Compound & Symmetry & Functional & Bulk modulus [GPa] \\
\hline
RuAl$_{2}$ & Pnma, orthorhombic & r²SCAN & 179 \\
La$_{2}$NiCuGe$_{2}$ & P$\bar{6}$m2, hexagonal & PBEsol & 90 \\
La$_{2}$PtSe & P4/mmm, tetragonal & HSE06 & 73 \\
Au$_{2}$Al$_{2}$S$_{2}$TeSe & P1, triclinic & PET-OMAD-S (machine-learned potential) & 26 \\
Na$_{3}$AgI$_{3}$Br & Pm$\bar{3}$m, cubic & PBEsol & 24 \\
TaNbPd3 & Cmcm & PBEsol & 211 \\
Ba2Cu2HfSe4S & Cm & MACE-MPA-0 (machine-learned potential) & 45 \\
HgSb$_{2}$S$_{4}$ & C2/m, monoclinic & PBEsol & 29 \\
CsKNa2S2 & P4mm & PBEsol & 24 \\
TiSiC$_{2}$ & R3m, rhombohedral & PBEsol & 190 \\
MgLuAu2Zn2 & P-3m1 & PET-OMat-S (machine-learned potential) & 82 \\
PdCl$_{3}$F & Cm, monoclinic & PET-MAD-S 1.6 (machine-learned potential) & 33 \\